First-principles data

With LAK on r2SCAN geometries, we obtain for an O atom (bonded to 4 In; to 4 In and 1 Zn without the defect; 2.67 Å from the defect) at an O vacancy (charge 0; the missing O was bonded to 2 In and 1 Ga; nearest metals Ga at 1.6 Å, In at 1.8 Å, In at 2.4 Å, Ga at 3.3 Å and Zn at 3.4 Å) in amorphous InGaZnO4 (cooled at 3 K/ps) (remark: such values missed their lab check; a learned potential made the glass) a quadrupole coupling C_Q of ¹⁷O of -2.63 MHz.